{"formula": "tetragonal BaPdSiGe2", "sg": "I4mm, no. 107", "case": "(001) in-plane biaxial strain of +2.25%", "xc": "WC", "density of states within about 0.2 eV of the Fermi level [states/eV per atom]": 0.383}
{"formula": "PtNi3Se6", "sg": "R3", "xc": "rVV10", "density of states within about 0.2 eV of the Fermi level [states/eV per atom]": 0.602}
{"formula": "Ti2Co", "sg": "I4/mmm", "xc": "r2SCAN", "density of states within about 0.2 eV of the Fermi level [states/eV per atom]": 0.771, "mean Fermi velocity [10⁵ m/s]": 3.362, "spin polarisation near the Fermi level [%]": 2.86, "largest spin moment on one atom [μB]": 1.240}
{"formula": "trigonal SnZrMoS6", "sg": "P3m1, no. 156", "xc": "HSEsol+SOC", "density of states within about 0.2 eV of the Fermi level [states/eV per atom]": 0.173}
{"formula": "Co3C", "sg": "R-3c", "xc": "r2SCAN", "density of states within about 0.2 eV of the Fermi level [states/eV per atom]": 0.711, "spin polarisation near the Fermi level [%]": -69.88, "largest spin moment on one atom [μB]": 1.348}
{"formula": "FePt3", "sg": "I4/mmm", "case": "+1.5% biaxial strain in the (001) plane, other dimensions held", "xc": "LDA", "density of states within about 0.2 eV of the Fermi level [states/eV per atom]": 1.164, "mean Fermi velocity [10⁵ m/s]": 2.718, "spin polarisation near the Fermi level [%]": -6.76, "largest spin moment on one atom [μB]": 3.055, "magnetocrystalline anisotropy (positive for an easy axis) [meV/atom]": -0.288, "magnetocrystalline anisotropy per volume (positive for an easy axis) [MJ/m³]": -3.200, "lab value": "FePt3 (chemically disordered, Fm-3m): magnetic anisotropy constant = 0.006 MJ/m³ (film, uniaxial Ku, disordered by ion irradiation); unstrained FePt3 (Pm-3m): ordered moment = 3.3 μB (for Fe)"}
{"formula": "orthorhombic RuCuAl", "sg": "Imma, no. 74", "case": "[001] axis strained uniaxially by +0.5%", "xc": "r2SCAN", "density of states within about 0.2 eV of the Fermi level [states/eV per atom]": 0.532, "spin polarisation near the Fermi level [%]": -27.91, "largest spin moment on one atom [μB]": 0.997, "energy relative to the unstrained cell [meV/atom]": 0.260, "uniaxial stress, positive in tension [GPa]": 1.320}
{"formula": "monoclinic BiSbP2Te6", "sg": "Cm, no. 8", "case": "(100) in-plane biaxial strain of -4.5%", "xc": "rev-vdW-DF2", "density of states within about 0.2 eV of the Fermi level [states/eV per atom]": 0.068, "energy relative to the unstrained cell [meV/atom]": 26.76, "mean in-plane stress, positive in tension [GPa]": -3.154}